F6Hg3O2Si (P-3m1, #164), (10-11) surface, atoms: as cut / r²SCAN+rVV10 / semilocal ionisation energy 7.41 eV / semilocal electron affinity 4.96 eV
AgAs2In3S2 (P-4m2, #115), (001) surface, against: InP / r²SCAN+rVV10 / semilocal ionisation energy 5.43 eV / semilocal electron affinity 5.24 eV
delafossite AgO2Sc, (11-20) surface, against: GaN / r2SCAN meta-GGA / semilocal ionisation energy 4.97 eV / semilocal electron affinity 2.42 eV
La2O7SrW (P21/c, #14), (101) surface / r²SCAN+rVV10 / semilocal ionisation energy 4.71 eV / semilocal electron affinity 1.46 eV
AgGaSe3Zn (I-42d, #122), (110) surface / r²SCAN+rVV10 / semilocal ionisation energy 5.69 eV / semilocal electron affinity 4.64 eV
BBaF5 (Pmn21, #31), (100) surface, atoms: as cut / r²SCAN+rVV10 / semilocal ionisation energy 8.48 eV / semilocal electron affinity -0.28 eV
Ag3RbTe2 (C2/m, #12), (001) surface, atoms: as cut / r²SCAN+rVV10 / semilocal ionisation energy 2.03 eV / semilocal electron affinity 1.41 eV
Ba2O7SrTi2 (I4/mmm, #139), (001) surface / r²SCAN+rVV10 / semilocal ionisation energy 3.37 eV / semilocal electron affinity 1.00 eV
CdHgMg2Se4 (I-4, #82), (110) surface / r²SCAN+rVV10 / semilocal ionisation energy 6.20 eV / semilocal electron affinity 4.59 eV
N3PZn2 (Cmc21, #36), (310) surface, atoms: as cut / r²SCAN+rVV10 / semilocal ionisation energy 6.22 eV / semilocal electron affinity 3.09 eV
AgIn3Sb2Te2 (P-4m2, #115), (114) surface / r²SCAN+rVV10 / semilocal ionisation energy 4.78 eV / semilocal electron affinity 4.53 eV
Ag2HgSiTe4 (I-4, #82), (102) surface / r²SCAN+rVV10 (remark: a learned potential puts a cut that couldn't be used 0.07 J/m² lower) / semilocal ionisation energy 5.27 eV / semilocal electron affinity 4.55 eV
BiNbO6Ti (Pna21, #33), (010) surface / r²SCAN+rVV10 / semilocal ionisation energy 6.71 eV / semilocal electron affinity 3.97 eV
Ba6SrZr(BO3)6 (R-3), (3-2-12) surface / r2SCAN meta-GGA / semilocal ionisation energy 5.75 eV / semilocal electron affinity 1.06 eV
MgNiSiO4 (Pnma), (010) surface / r²SCAN+U+rVV10 / semilocal ionisation energy 6.64 eV / semilocal electron affinity 2.24 eV